DFT results

crystal & symmetry & system & functional & remark & result \\
\hline
amorphous Si66La34 oxide & - & - & r2SCAN+U with HSE06's shift & a learned potential made the glass & calculated Tauc-plot optical bandgap 6.449 eV; n at 633 nm 1.703 \\
Pm-3m Rb3AuO(100) covered by P4/mmm TiAl(110) & - & - & r2SCAN+rVV10 & this method failed a lab check: work of separation & work of separation (WoS) 2.08 J/m^2 \\
GeO2 & Ama2, no. 40 & evaluated at temperature T = 600 K & DFT (r2SCAN) & - & κ_lat 3.8 W/m·K; monoisotopic lattice thermal conductivity 3.8 W/m·K; κL at 100 nm grain size 3.2 W/m·K; phonon thermal diffusivity 1.7 mm²/s; heat-capacity-weighted anharmonic linewidth (% of frequency) 3.5 \\
SnO(SeO3) & Ima2 & at 300 K & DFT (r2SCAN) & - & lattice thermal conductivity κL of an individual 100 nm crystallite along the a axis 3.0 W/m·K; phonon thermal conductivity in the b direction inside one 100 nm grain 1.2 W/m·K; grain-interior phonon thermal conductivity parallel to c at 100 nm grain size 2.0 W/m·K \\
RbEuIrH6 & F-43m, no. 216 & - & r2SCAN+U & - & TC 2.8 K; magnetic transition temperature from mean-field theory (MFT) 3.5 K; Weiss constant θ 3.5 K; magnon bandwidth 0.35 meV; spin-wave stiffness constant D 1.3 meV Å²; micromagnetic exchange constant 0.03 pJ/m \\
FeWO4Cl & P4/nmm, no. 129 & - & r2SCAN + spin-orbit coupling & - & orbital magnetic moment of iron with spins along [110] 0.014 μB; orbital magnetic moment of chlorine with spins along [110] 0.005 μB \\
Al5Sb3Te3 & Pmm2 & - & r2SCAN + spin-orbit coupling & The undoped crystal's own electrons and holes change the coefficient by 10 μV/K or more up to 10¹⁸ per cm³ at 900 K, and the second set's often at heavier doping and lower temperature too. Those values hang on the gap, and on giving electrons and holes the same relaxation time. r2SCAN usually makes a gap too narrow. HSE06 gives these bands a gap of 1.43 eV & undoped thermopower at 600 K with ∇T along a -34 μV/K \\
BiTeCl on WSe2 & - & - & r2SCAN+rVV10 with HSE06 band edges & unreliable, as it has next to no gap; this method failed a lab check: barrier for holes & valence band step from BiTeCl to WSe2 1.885 eV \\